Calculated properties

[r²SCAN+rVV10] Ru(0001) surface with a monolayer of hydrogen adsorbed at fcc hollow sites, surface Ru atom (bonded to 2 H and 9 Ru, and to Si of the adsorbate; level with the adsorbate-free surface's top heavy atom) beside intact adsorbed SiH3, coverage = 0.99/nm2 (remark: a bond of the surface opens): Ru–H bond length = 1.89 Å, shortest Ru–Ru bond = 2.59 Å, longest Ru–Ru bond length = 2.71 Å, distance from surface Ru to the bonded Si atom of the adsorbate = 2.92 Å